First-principles data

WC run on FSTb (P4/nmm, #129) finished: mean density of states in a window of roughly ±0.2 eV centred on E_F = 4.731 states/eV per atom, DOS spin polarization near E_F = -100 %, maximum atom-resolved spin moment = 5.894 Bohr magnetons
r2SCAN meta-GGA run on Ga2Al3As5 (R3m) finished: mean atomic volume = 23 Å^3/atom
r²SCAN+SOC run on TaIr2Ni (P4/mmm) finished: mean density of states in a window of roughly ±0.2 eV centred on E_F = 0.786 states/eV per atom
HSE12s run on AsC2InTi4 (P-6m2, #187) finished: mean atomic volume = 14 Å^3/atom